Simulation summary

Task: estimate the r²SCAN result for orthorhombic GeSi5 (No. 44) (-2.25% uniaxial strain along [010]).
Answer: calculated energy band gap 0.50 eV

Task: estimate the GGA-PBEsol result for rhombohedral InYSSe (No. 160).
Answer: calculated energy band gap 0.54 eV

Q: What does PBEsol+DMFT give for cubic Fe4YMg (No. 216)?
A: The calculated energy band gap is 0.00 eV.

Task: estimate the LDA (VWN) result for tetragonal RhTi2Mg (No. 99) (at 6 GPa).
Answer: calculated energy band gap 0.00 eV